Al1 As1 In1 P1 in P3m1, #156 / DFT-PBEsol / formation energy per atom -0.31 eV per atom
Cs1 F2 I1 in P6_3/mmc, #194 / r2SCAN+D3(BJ) (remark: doubtful: it includes the strain energy of another functional's geometry) / formation energy per atom -2.09 eV per atom
Al1 Au1 Mg2 Te4 in I-42m, #121 / rSCAN (remark: doubtful: it includes the strain energy of another functional's geometry) / formation energy per atom -0.69 eV per atom
Ru1 Si2 Ta2 in P4/mbm, #127 / DFT (r2SCAN) / formation energy per atom -0.59 eV per atom